First-principles data

Compound & Space group & Case & Functional & Density of electronic states g(E) within roughly 0.2 eV on either side of the Fermi level [states/eV per atom] \\
\hline
Zr2TiTe6 & C2/m & 2D sheet, 2 monolayers & rVV10 & 0.353 \\